Task: estimate the HSE06@PBE result for the (010) surface of SiSn in No. 38 (16.9-Å-thick slab passivated with hydrogen).
Answer: theoretical band gap 1.31 eV

Q: What does PBE+D3(BJ) give for a free-standing 2D crystal of Hg2GeO4 in No. 70 (2-layer-thick film)?
A: The theoretical band gap is 2.25 eV.

Task: estimate the HSE06@PBE result for the (010) surface of Ge2STe in Cm (9.9 Å film).
Answer: theoretical band gap 0.95 eV

Q: What does GGA-PBEsol give for the (11-20) surface of TiNi3Al2 in No. 164 (8.2 Å slab)?
A: The theoretical band gap is 0.00 eV.